First-principles data

When monoclinic Cs<sub>2</sub>Sb<sub>4</sub>S<sub>7</sub> in P2<sub>1</sub>/c is calculated with r²SCAN+rVV10, the atomic volume is 30 Å³ per atom.